Simulation summary

formula & space group & system & functional & surface energy per unit area [J/m^2] \\
\hline
MgAg₆Sn(001) surface & Pmm2 & - & r2SCAN meta-GGA & 0.8 \\
FeAl₆(100) surface & Cmcm & treated as non-magnetic & r2SCAN meta-GGA & 1.3 \\